First-principles data

Cd4S3Se in P-4m2, neutral v_Se center, 32-atom simulation cell by HISS => computed widest gap near the Fermi level 2.224 eV, computed gap between filled and empty levels 2.224 eV
Ca6PtO8 in Fm-3m, neutral Li interstitial, 30-atom cell by vdW-DF2 => computed widest gap near the Fermi level 1.295 eV, computed gap between filled and empty levels 0.290 eV
Mg2C3 in C2/m, Pb_Mg center, 12.5% Pb doping by GW (G₀W₀@LDA) => computed widest gap near the Fermi level 1.817 eV, computed gap between filled and empty levels 1.817 eV
Nb2O5 in P-1, Ni_Nb center, 1 of 8 replaced by optB88-vdW => computed widest gap near the Fermi level 0.783 eV, computed gap between filled and empty levels 0.000 eV [lab value: undoped Nb2O5 (phase not stated): band gap 3.48 eV]
MgCd3Zn2O6 in R3 by PBEsol+D3(BJ) => computed widest gap near the Fermi level 0.284 eV, computed gap between filled and empty levels 0.284 eV
CsNaPtAs2 in C2/c by DD-r2SCANH => computed widest gap near the Fermi level 1.372 eV, computed gap between filled and empty levels 1.372 eV
LiCd2InTe4 in I-42m, Sn_In center, 1 of 4 replaced by LDA => computed widest gap near the Fermi level 0.471 eV, computed gap between filled and empty levels 0.000 eV
Cd2ZnS2Te in Cm, neutral Zn-on-Te antisite, 36-atom cell by r2SCAN+rVV10 => computed widest gap near the Fermi level 0.757 eV, computed gap between filled and empty levels 0.757 eV